Calculated properties

TiAgCo₄ in No. 216 was studied in PBEsol (remark: doubtful), where its net moment equals 0.75 μB/atom.
Sc4HfTaCo6 in I4/mmm was studied in HSE06, where its net moment equals 0.27 μB/atom.
KMnF₂Cl₂ in No. 123 was studied in HSE06, where its net moment equals 0.67 μB/atom.
Within r2SCAN, LuCr₂Si₂ in No. 139 is found to have a net moment of 0.00 μB/atom.
Within r2SCAN+rVV10, Mn₃ZnO₄ in No. 215 (remark: not the ground state) is found to have a net moment of 1.88 μB/atom.
ZrCo₂As₂ in No. 139 (constrained to the ZrCo₂P₂ lattice) was studied in PBEsol, where its net moment equals 0.19 μB/atom.
Within r2SCAN+rVV10, MnAu₂Ga in No. 225 (+2.4% strain along [110], no Poisson relaxation) is found to have a net moment of 1.04 μB/atom.
Fe₃RuPt₄ in No. 139 was studied in HSE06 (remark: not the ground state), where its net moment equals 1.59 μB/atom.
Within LDA, CoCd₂O₃ in No. 9 (remark: not the ground state) is found to have a net moment of 0.53 μB/atom.
VGeO4 in I-4 (-2% uniaxial strain along [001]) was studied in PBEsol, where its net moment equals 0.17 μB/atom.
MnPt in Pmma was studied in HSE06 (remark: not the ground state; doubtful), where its net moment equals 2.36 μB/atom.
CoPdNi2 in R3m (+1.2% biaxial strain in the (0001) plane) was studied in PBEsol, where its net moment equals 0.87 μB/atom.